the gas-phase ligand exchange Hf(N(CH3)2)4 + AlH(CH3)2 → HfH(N(CH3)2)3 + Al(N(CH3)2)(CH3)2 by ωB97X-D3(BJ) → d(Hf-N) for the reacting bond of reactant 1 2.05 Å, MBO of the reacting Hf–N bond in reactant 1 1.04, Hirshfeld charge of Hf in the first reactant 0.70 e, separation between the Al and H atoms of the second reactant's reacting bond 1.59 Å, Mayer's bond order for the reacting aluminum-hydrogen bond in the second-listed reactant 0.94, q(Al) (Hirshfeld, second reactant) 0.55 e